First-principles data

* Cu5SbCl12 in C2/m: r2SCAN+rVV10 nearest neighbours (Cu–Cl) 2.30 Å, nearest neighbours (Sb–Cl) 2.61 Å